First-principles data

formula & symmetry & system & functional & remark & result \\
\hline
V₃Pd₂ & I4/mmm & keeping the V₃Au₂ lattice & r²SCAN & - & avg. NN distance r_NN 2.621 Å; mean bond length between the Pd site and its 13 nearest neighbours 2.888 Å \\
TiRh4 & I4/mmm & - & PBEsol & without LO-TO splitting & highest-frequency Γ mode without LO–TO splitting 240 1/cm \\